Computed values

According to MACE-MPA-0 (machine-learned potential), ordered Al₀.₅In₀.₅S [R3̄m, #166] (remark: without LO-TO splitting) has a highest Γ-point phonon frequency of 360 cm^-1.
At the DFT-HSE06 level, Cd₂MgO₃SZn [Pm, #6] (ε = +1.6% along [010], all other strain components zero) (remark: without LO-TO splitting) shows a highest Γ-point phonon frequency of 519 cm^-1.
At the PET-MAD-S 1.6+D3(BJ) (machine-learned potential) level, BaBi₂Ca₂ [P3̄m1, #164] (remark: without LO-TO splitting) shows a highest Γ-point phonon frequency of 176 cm^-1.
According to PET-OMat-S (machine-learned potential), MoZr₅ [C2/m, #12] ((001) in-plane biaxial strain of +1.2%) (remark: without LO-TO splitting) has a highest Γ-point phonon frequency of 179 cm^-1.
According to DFT-PBEsol, Hf₂NZn [R3̄m, #166] (remark: without LO-TO splitting) has a highest Γ-point phonon frequency of 545 cm^-1.
At the DFT-HSE06 level, ordered In₀.₂₅Ga₀.₅Al₀.₂₅As [P3m1, #156] (remark: without LO-TO splitting) shows a highest Γ-point phonon frequency of 370 cm^-1.
At the DFT-PBEsol level, Br₅Cs₂IZr [I4mm, #107] ((100) in-plane biaxial strain of -0.8%) (remark: without LO-TO splitting) shows a highest Γ-point phonon frequency of 226 cm^-1.
At the DFT-PBEsol level, BaCa₂O₃ [Immm, #71] (at the lattice parameters of BaSr₂O₃) (remark: without LO-TO splitting) shows a highest Γ-point phonon frequency of 326 cm^-1.